According to GGA-PBEsol, tetragonal Al2MgS2Se2 (I41md) (+3.6% biaxial strain parallel to (001), zero out-of-plane strain) has an E_strained − E_unstrained of 23.86 meV/atom and a mean in-plane stress (negative in compression) of 4.939 GPa. According to rigid-ion Morse (force field), tetragonal ordered Sn0.5Si0.5O2 (P-421m) ((001) biaxial strain, ε = -0.75%) has an E_strained − E_unstrained of 1.631 meV/atom and a mean in-plane stress (negative in compression) of -3.518 GPa. At the PET-MAD-S 1.6 (machine-learned potential) level, a 2D sheet of ZnPbTe2 (ε_biax = +1% in plane) shows an E_strained − E_unstrained of 1.675 meV/atom and a mean in-plane 2D stress (positive = tensile) of 0.642 N/m. At the GGA-PBEsol level, MgSiO3 (R3c) (-1.5% uniaxial strain along [0001]) shows an E_strained − E_unstrained of 1.782 meV/atom and a uniaxial stress (tension positive) of -4.573 GPa. According to SevenNet-l3i5 (machine-learned potential), Co3Ni2Si10 (Immm) (+3% biaxial strain in the (001) plane, other dimensions held) has an E_strained − E_unstrained of 24.61 meV/atom and a mean in-plane stress (negative in compression) of 9.205 GPa. According to PBE+D3(BJ), orthorhombic tin diselenide (Ibam) (+1.5% [100] uniaxial strain) has an E_strained − E_unstrained of 0.166 meV/atom and a uniaxial stress (tension positive) of 0.130 GPa. At the GFN1-xTB (tight binding) level, monoclinic ordered Sn0.5Ge0.4Si0.1 (Cm) (uniaxial [010] strain of +3%, laterally clamped) shows an E_strained − E_unstrained of 7.376 meV/atom and a uniaxial stress (tension positive) of 2.699 GPa. According to GFN1-xTB (tight binding), rhombohedral ordered AlP0.5As0.5 (R3m) ((0001) biaxial strain, ε = -1.2%) has an E_strained − E_unstrained of 2.930 meV/atom and a mean in-plane stress (negative in compression) of -1.857 GPa.